First-principles data

Task: estimate the DFT (r2SCAN) result for a neutral nickel-on-arsenic antisite defect in tetragonal YNi4As2 (P4_2/mnm) (28 atoms/cell).
Answer: mean radial displacement of the defect's first coordination shell (positive outward) 0.008 Å and maximum host-atom displacement 0.121 Å

Task: estimate the DFT (r2SCAN) result for a neutral Co-on-Ir antisite (site 1 of 3) in Mo2Ir3Co3 (Pm) (32-atom cell).
Answer: mean radial displacement of the defect's first coordination shell (positive outward) -0.025 Å and maximum host-atom displacement 0.036 Å

Task: estimate the DFT (r2SCAN) result for a neutral copper-on-indium antisite defect in tetragonal CuInSn (P4/nmm) (24 atoms/cell).
Answer: mean radial displacement of the defect's first coordination shell (positive outward) -0.032 Å and maximum host-atom displacement 0.189 Å

Task: estimate the DFT (r2SCAN) result for a neutral Cu vacancy in VCuGa2 (P4/mmm) (32-atom cell).
Answer: mean radial displacement of the defect's first coordination shell (positive outward) -0.022 Å and maximum host-atom displacement 0.045 Å